Computed values

MoBr4 adsorbed on the Si-terminated (10-11) surface of hexagonal MoSi2 was studied in detailed balance with unit sticking on r2SCAN+rVV10//rev-vdW-DF2 (remark: the same calculation in rev-vdW-DF2 missed its lab check on binding energies; the surface itself rearranges), where its desorption rate constant at 200 °C, log10(k/s⁻¹) equals -15.5, its desorption rate constant at 300 °C, log10(k/s⁻¹) equals -9.6 and its desorption rate constant at 400 °C, log10(k/s⁻¹) equals -5.4.
Within detailed balance with unit sticking on rev-vdW-DF2, I2 adsorbed on Si-terminated tetragonal WSi2(112) (remark: this method missed its lab check on binding energies; some starts fell apart, so it may be short-lived) is found to have a desorption rate constant at 200 °C, log10(k/s⁻¹) of 2.7, a desorption rate constant at 300 °C, log10(k/s⁻¹) of 4.9 and a desorption rate constant at 400 °C, log10(k/s⁻¹) of 6.4.
Within detailed balance with unit sticking on rev-vdW-DF2, HCN on N-terminated ε-TaN(10-11) (remark: this method missed its lab check on binding energies) is found to have a desorption rate constant at 200 °C, log10(k/s⁻¹) of -17.4, a desorption rate constant at 300 °C, log10(k/s⁻¹) of -11.3 and a desorption rate constant at 400 °C, log10(k/s⁻¹) of -7.1.
Within detailed balance with unit sticking on r2SCAN+rVV10//rev-vdW-DF2, the SiCl2/Mo(111) adsorption system (remark: the same calculation in rev-vdW-DF2 missed its lab check on binding energies; some starts fell apart, so it may be short-lived) is found to have a desorption rate constant at 200 °C, log10(k/s⁻¹) of -23.4, a desorption rate constant at 300 °C, log10(k/s⁻¹) of -16.4 and a desorption rate constant at 400 °C, log10(k/s⁻¹) of -11.5.